Simulation summary

1. Sc2Pt3In2 [C2/m]: r²SCAN electrons per atom (filled shells, In 5p) 2.2, band centre from the Fermi level (filled shells, In 5p) -3.65 eV
2. La6Sb3As2P [C2/m]: r2SCAN+rVV10 electrons per atom (filled shells, La 5d) 1.9, electrons per atom (filled shells, La 4f) 0.2, band centre from the Fermi level (filled shells, La 4f) -1.21 eV, electrons per atom (filled shells, Sb 5s) 1.5, band centre from the Fermi level (filled shells, Sb 5s) -8.30 eV, electrons per atom (filled shells, Sb 5p) 3.8
3. ZnTiAs2O6 [Cm]: r²SCAN electrons per atom (filled shells, As 4p) 1.6, band centre from the valence band top (filled shells, As 4p) -3.40 eV, electrons per atom (filled shells, O 2p) 5.0, band centre from the valence band top (filled shells, O 2p) -2.78 eV
4. Mo4Al3 [I4/mmm, tetragonal]: r²SCAN electrons per atom (filled shells, Mo 4d) 5.3, band centre from the Fermi level (filled shells, Mo 4d) -2.44 eV, electrons per atom (filled shells, Al 3p) 2.1, band centre from the Fermi level (filled shells, Al 3p) -3.43 eV